DFT results

Crystal	Symmetry	Method	Mean atomic volume [Å³/atom]
BiZnO3	R3	DFT-HSE06	13